Calculated properties

stishovite (SiO2), (001) surface, 4.0-Å-thick slab / DFT (PBEsol) / electron affinity 5.4 eV [experiment: SiO2 (amorphous): electron affinity = 0.9 eV (300 K, approximate)]
SnSiGeO6 in P1 / MACE-MPA-0 (machine-learned potential) / formation energy -2.1 eV per atom
(010) Ta2NbCN2 surface in Amm2, 13.7-Å-thick slab / DFT (PBEsol) / density of states within about 0.2 eV of the Fermi level 0.417 states/eV per atom
CdSb4 in P21/c, (001) surface, 18.1 Å film / DFT (PBE) / mean distance to the nearest neighbour 2.855 Å / distance between the film's outermost nuclei 15.99 Å / shortest distance between two atoms 2.809 Å
(11-20) TlAlPAs surface in P3m1, 10.3-Å-thick slab / hybrid DFT (HSE06) / ionization potential 5.3 eV
MgSnO3 in C2/m / DFT (PBE) / mean distance from Mg to its 4 nearest neighbours 2.032 Å
Mg2GeSiO6 in R3, neutral oxygen vacancy (site 1 of 2), supercell size: 40 atoms / DFT (PBE) / computed widest gap near the Fermi level 3.458 eV / computed gap between filled and empty levels 3.458 eV
FeRu3Zn2Ge2 in I4mm / PET-OMat-S (machine-learned potential) / volume 14 Å³ per atom
YCl3 in C2/m, freestanding sheet, 2-layer stack / LAK / computed band gap 5.5 eV
Sb2Se3 in Pnma, freestanding sheet, 1L / r²SCAN+D3(BJ) (remark: doubtful: it includes the strain energy of another functional's geometry) / formation energy -0.2 eV per atom
AuAg4In3 in P-6m2, Mg substituting for In (next to 12 In), 1 in 12 / DFT (PBE) (remark: doubtful: it includes the strain energy of another functional's geometry) / substitution energy -0.4 eV
VSn3O8 in Immm / DFT (PBE) / largest spin moment on one atom 0.973 μB / energy of mixing from VO2 and SnO2 in the P42/mnm structure 39.22 meV/atom
(100) alpha-cristobalite-like CO2 surface, 9.9-Å-thick slab / PBE0@PBE / ionization potential 9.8 eV
In4Te2SeS in Pm, freestanding sheet, 2-layer stack / HSE06@PBE (remark: doubtful) / ionization potential 5.6 eV
(11-20) TaW2MoN4 surface in P3m1, 7.2-Å-thick slab / PET-MAD-S 1.6 (machine-learned potential) / surface energy 2.5 J/m²
(11-20) AuInSn surface in P3m1, 5.6-Å-thick slab / DFT (PBE) / work function 4.1 eV